DFT results

Compound  System  Functional  Remark  Free-surface segregation energy from a substitutional site in bulk Cu (negative if bound) (solute at its most stable site on either fracture surface) [eV]
fcc Cu Σ19(331)[1-10] STGB containing a solute Ta atom  1 solute atom per 1.11 nm²  r2SCAN meta-GGA  not checked against measurements  -0.35